Simulation summary

At the MS-B86bl level, the As_Rh^× defect (4-fold site) in hexagonal SrRh6SbAs3 (P-6m2) (33-site supercell) shows a density of states within about 0.4 eV of the Fermi level of 0.494 states/eV per atom.

At the HSE06 hybrid DFT level, the Mo_W^× defect (next to 8 W) in tetragonal TaW5Mo2 (I4/mmm) (32-site supercell) shows a density of states within about 0.4 eV of the Fermi level of 0.335 states/eV per atom.

At the r2SCAN meta-GGA level, the W_Sc defect in cubic Sc6Si2C (Fm-3m) (1-in-24 replacement) shows a density of states within about 0.4 eV of the Fermi level of 0.831 states/eV per atom.

According to r2SCAN meta-GGA, the V_U^× defect in AuCu3-type UPb3 (32-site supercell) (remark: not the ground state) has a density of states within about 0.4 eV of the Fermi level of 0.748 states/eV per atom, a spin polarisation near the Fermi level of 31.38 %, a net spin moment of the cell of 21.02 μB and a largest spin moment on one atom of 2.820 μB.